First-principles data

monoclinic Ga2Mg3Ba4 (space group C2/m)
functional: DFT-r2SCAN
plasma frequency: 1.85 eV
rms Fermi velocity: 2.72 ×10⁵ m/s
resistivity times mean free path: 43.0 ×10⁻¹⁶ Ω m²
lowest plasma frequency: 1.48 eV
highest plasma frequency: 2.30 eV
resistivity times mean free path along best axis: 31.0 ×10⁻¹⁶ Ω m²

orthorhombic IrV
functional: DFT-r2SCAN
plasma frequency: 3.30 eV
rms Fermi velocity: 3.79 ×10⁵ m/s
resistivity times mean free path: 18.6 ×10⁻¹⁶ Ω m²
lowest plasma frequency: 2.73 eV
highest plasma frequency: 3.96 eV
resistivity times mean free path along best axis: 12.9 ×10⁻¹⁶ Ω m²

SrAg2Ga6 (space group Immm)
functional: DFT-r2SCAN
plasma frequency: 4.62 eV
rms Fermi velocity: 7.36 ×10⁵ m/s
resistivity times mean free path: 18.3 ×10⁻¹⁶ Ω m²
lowest plasma frequency: 4.28 eV
highest plasma frequency: 5.01 eV
resistivity times mean free path along best axis: 14.5 ×10⁻¹⁶ Ω m²

orthorhombic Pt2Rh3V3 (space group Pmmm)
functional: DFT-r2SCAN
plasma frequency: 3.43 eV
rms Fermi velocity: 2.83 ×10⁵ m/s
resistivity times mean free path: 13.3 ×10⁻¹⁶ Ω m²
lowest plasma frequency: 2.72 eV
highest plasma frequency: 3.79 eV
resistivity times mean free path along best axis: 11.5 ×10⁻¹⁶ Ω m²

tetragonal Zn4Au3AgBa2 (space group P-4m2)
functional: DFT-r2SCAN
plasma frequency: 4.31 eV
rms Fermi velocity: 6.01 ×10⁵ m/s
resistivity times mean free path: 17.0 ×10⁻¹⁶ Ω m²
lowest plasma frequency: 3.62 eV
highest plasma frequency: 4.61 eV
resistivity times mean free path along best axis: 14.7 ×10⁻¹⁶ Ω m²

tetragonal AlIn5La (space group P4/mmm)
functional: DFT-r2SCAN
plasma frequency: 6.14 eV
rms Fermi velocity: 9.38 ×10⁵ m/s
resistivity times mean free path: 13.0 ×10⁻¹⁶ Ω m²
lowest plasma frequency: 6.03 eV
highest plasma frequency: 6.19 eV
resistivity times mean free path along best axis: 12.6 ×10⁻¹⁶ Ω m²

tetragonal Sn3ZnRh4Ca2 (space group P-4m2)
functional: DFT-r2SCAN
plasma frequency: 3.87 eV
rms Fermi velocity: 5.23 ×10⁵ m/s
resistivity times mean free path: 17.7 ×10⁻¹⁶ Ω m²
lowest plasma frequency: 3.37 eV
highest plasma frequency: 4.10 eV
resistivity times mean free path along best axis: 15.7 ×10⁻¹⁶ Ω m²

monoclinic Ag6YCa (space group C2/m)
functional: DFT-r2SCAN
plasma frequency: 4.93 eV
rms Fermi velocity: 6.59 ×10⁵ m/s
resistivity times mean free path: 14.2 ×10⁻¹⁶ Ω m²
lowest plasma frequency: 4.55 eV
highest plasma frequency: 5.22 eV
resistivity times mean free path along best axis: 13.0 ×10⁻¹⁶ Ω m²

tetragonal Ta4BaO6 (space group P4/mmm)
functional: DFT-r2SCAN
plasma frequency: 3.26 eV
rms Fermi velocity: 5.53 ×10⁵ m/s
resistivity times mean free path: 26.7 ×10⁻¹⁶ Ω m²
lowest plasma frequency: 2.75 eV
highest plasma frequency: 3.49 eV
resistivity times mean free path along best axis: 24.9 ×10⁻¹⁶ Ω m²

tetragonal W4TaSi10 (space group I4/mmm)
functional: DFT-r2SCAN
plasma frequency: 3.08 eV
rms Fermi velocity: 6.10 ×10⁵ m/s
resistivity times mean free path: 32.7 ×10⁻¹⁶ Ω m²
lowest plasma frequency: 2.22 eV
highest plasma frequency: 3.43 eV
resistivity times mean free path along best axis: 26.4 ×10⁻¹⁶ Ω m²

Sr3InGaSn2 (space group Imm2)
functional: DFT-r2SCAN
plasma frequency: 2.42 eV
rms Fermi velocity: 5.17 ×10⁵ m/s
resistivity times mean free path: 45.1 ×10⁻¹⁶ Ω m²
lowest plasma frequency: 1.15 eV
highest plasma frequency: 2.97 eV
resistivity times mean free path along best axis: 27.8 ×10⁻¹⁶ Ω m²

Dy5Au2Bi (space group I4/mcm)
functional: DFT-r2SCAN
plasma frequency: 2.24 eV
rms Fermi velocity: 2.50 ×10⁵ m/s
resistivity times mean free path: 26.4 ×10⁻¹⁶ Ω m²
lowest plasma frequency: 2.06 eV
highest plasma frequency: 2.55 eV
resistivity times mean free path along best axis: 22.1 ×10⁻¹⁶ Ω m²

orthorhombic Ga3Cu5 (space group Cmmm)
functional: DFT-r2SCAN
plasma frequency: 8.14 eV
rms Fermi velocity: 11.0 ×10⁵ m/s
resistivity times mean free path: 8.59 ×10⁻¹⁶ Ω m²
lowest plasma frequency: 7.78 eV
highest plasma frequency: 8.37 eV
resistivity times mean free path along best axis: 8.30 ×10⁻¹⁶ Ω m²

orthorhombic IrBaGe2 (space group Cmcm)
functional: DFT-r2SCAN
plasma frequency: 4.00 eV
rms Fermi velocity: 6.08 ×10⁵ m/s
resistivity times mean free path: 19.6 ×10⁻¹⁶ Ω m²
lowest plasma frequency: 2.47 eV
highest plasma frequency: 5.14 eV
resistivity times mean free path along best axis: 12.1 ×10⁻¹⁶ Ω m²

tetragonal Au7Mn (space group I4/mmm)
functional: DFT-r2SCAN
plasma frequency: 7.21 eV
rms Fermi velocity: 11.3 ×10⁵ m/s
resistivity times mean free path: 11.2 ×10⁻¹⁶ Ω m²
lowest plasma frequency: 6.82 eV
highest plasma frequency: 7.39 eV
resistivity times mean free path along best axis: 10.6 ×10⁻¹⁶ Ω m²

Cr5MnIr6 (space group Immm)
functional: DFT-r2SCAN
plasma frequency: 4.13 eV
rms Fermi velocity: 2.72 ×10⁵ m/s
resistivity times mean free path: 8.94 ×10⁻¹⁶ Ω m²
lowest plasma frequency: 3.65 eV
highest plasma frequency: 4.82 eV
resistivity times mean free path along best axis: 7.02 ×10⁻¹⁶ Ω m²

orthorhombic Co2Mo (space group Cmcm)
functional: DFT-r2SCAN
plasma frequency: 2.81 eV
rms Fermi velocity: 2.62 ×10⁵ m/s
resistivity times mean free path: 18.3 ×10⁻¹⁶ Ω m²
lowest plasma frequency: 2.00 eV
highest plasma frequency: 3.53 eV
resistivity times mean free path along best axis: 12.5 ×10⁻¹⁶ Ω m²

orthorhombic Sn3GaMg4 (space group Pmm2)
functional: DFT-r2SCAN
plasma frequency: 4.88 eV
rms Fermi velocity: 7.74 ×10⁵ m/s
resistivity times mean free path: 17.3 ×10⁻¹⁶ Ω m²
lowest plasma frequency: 4.51 eV
highest plasma frequency: 5.52 eV
resistivity times mean free path along best axis: 14.8 ×10⁻¹⁶ Ω m²

orthorhombic RuHfSi2 (space group Immm)
functional: DFT-r2SCAN
plasma frequency: 2.26 eV
rms Fermi velocity: 3.08 ×10⁵ m/s
resistivity times mean free path: 32.8 ×10⁻¹⁶ Ω m²
lowest plasma frequency: 1.73 eV
highest plasma frequency: 3.04 eV
resistivity times mean free path along best axis: 19.5 ×10⁻¹⁶ Ω m²

orthorhombic AlLa (space group Cmcm)
functional: DFT-r2SCAN
plasma frequency: 2.52 eV
rms Fermi velocity: 4.38 ×10⁵ m/s
resistivity times mean free path: 35.6 ×10⁻¹⁶ Ω m²
lowest plasma frequency: 1.92 eV
highest plasma frequency: 2.99 eV
resistivity times mean free path along best axis: 26.0 ×10⁻¹⁶ Ω m²

rhombohedral Pt3IrLa8Te4 (space group R-3m)
functional: r2SCAN+rVV10
plasma frequency: 2.54 eV
rms Fermi velocity: 3.62 ×10⁵ m/s
resistivity times mean free path: 30.7 ×10⁻¹⁶ Ω m²
lowest plasma frequency: 2.15 eV
highest plasma frequency: 2.72 eV
resistivity times mean free path along best axis: 27.7 ×10⁻¹⁶ Ω m²

orthorhombic Mn2WB (space group Cmcm)
functional: DFT-r2SCAN
plasma frequency: 2.88 eV
rms Fermi velocity: 2.79 ×10⁵ m/s
resistivity times mean free path: 17.5 ×10⁻¹⁶ Ω m²
lowest plasma frequency: 2.07 eV
highest plasma frequency: 3.68 eV
resistivity times mean free path along best axis: 11.5 ×10⁻¹⁶ Ω m²

In12Ga3Sn (space group Pmmm)
functional: DFT-r2SCAN
plasma frequency: 8.80 eV
rms Fermi velocity: 13.4 ×10⁵ m/s
resistivity times mean free path: 8.98 ×10⁻¹⁶ Ω m²
lowest plasma frequency: 8.70 eV
highest plasma frequency: 8.96 eV
resistivity times mean free path along best axis: 8.74 ×10⁻¹⁶ Ω m²

CaIr5Zn7 (space group Imm2)
functional: DFT-r2SCAN
plasma frequency: 2.67 eV
rms Fermi velocity: 2.73 ×10⁵ m/s
resistivity times mean free path: 21.7 ×10⁻¹⁶ Ω m²
lowest plasma frequency: 1.92 eV
highest plasma frequency: 3.60 eV
resistivity times mean free path along best axis: 14.0 ×10⁻¹⁶ Ω m²

monoclinic CuPdBa4 (space group P2/m)
functional: r2SCAN+rVV10
plasma frequency: 2.47 eV
rms Fermi velocity: 3.65 ×10⁵ m/s
resistivity times mean free path: 31.2 ×10⁻¹⁶ Ω m²
lowest plasma frequency: 2.30 eV
highest plasma frequency: 2.61 eV
resistivity times mean free path along best axis: 28.6 ×10⁻¹⁶ Ω m²

orthorhombic IrRhV2 (space group Amm2)
functional: DFT-r2SCAN
plasma frequency: 3.41 eV
rms Fermi velocity: 3.93 ×10⁵ m/s
resistivity times mean free path: 17.8 ×10⁻¹⁶ Ω m²
lowest plasma frequency: 2.88 eV
highest plasma frequency: 4.19 eV
resistivity times mean free path along best axis: 11.9 ×10⁻¹⁶ Ω m²

cubic Al2Mg (space group Fd-3m)
functional: DFT-r2SCAN
plasma frequency: 8.06 eV
rms Fermi velocity: 11.4 ×10⁵ m/s
resistivity times mean free path: 8.95 ×10⁻¹⁶ Ω m²

orthorhombic PdCa2Si (space group Amm2)
functional: DFT-r2SCAN
plasma frequency: 3.74 eV
rms Fermi velocity: 4.99 ×10⁵ m/s
resistivity times mean free path: 19.4 ×10⁻¹⁶ Ω m²
lowest plasma frequency: 1.90 eV
highest plasma frequency: 5.77 eV
resistivity times mean free path along best axis: 9.11 ×10⁻¹⁶ Ω m²

tetragonal AlGaBa (space group P4/nmm)
functional: DFT-r2SCAN
plasma frequency: 2.60 eV
rms Fermi velocity: 6.79 ×10⁵ m/s
resistivity times mean free path: 52.1 ×10⁻¹⁶ Ω m²
lowest plasma frequency: 0.97 eV
highest plasma frequency: 3.11 eV
resistivity times mean free path along best axis: 37.4 ×10⁻¹⁶ Ω m²

ScHfZnGa (space group P4mm)
functional: DFT-r2SCAN
plasma frequency: 2.37 eV
rms Fermi velocity: 3.93 ×10⁵ m/s
resistivity times mean free path: 39.7 ×10⁻¹⁶ Ω m²
lowest plasma frequency: 2.05 eV
highest plasma frequency: 2.51 eV
resistivity times mean free path along best axis: 35.7 ×10⁻¹⁶ Ω m²

rhombohedral ZnAg4Mg2Y (space group R-3m)
functional: DFT-r2SCAN
plasma frequency: 5.93 eV
rms Fermi velocity: 7.80 ×10⁵ m/s
resistivity times mean free path: 11.4 ×10⁻¹⁶ Ω m²
lowest plasma frequency: 5.87 eV
highest plasma frequency: 5.96 eV
resistivity times mean free path along best axis: 11.3 ×10⁻¹⁶ Ω m²

Ru2CrSn (space group Fm-3m)
functional: DFT-r2SCAN
plasma frequency: 0.31 eV
rms Fermi velocity: 1.58 ×10⁵ m/s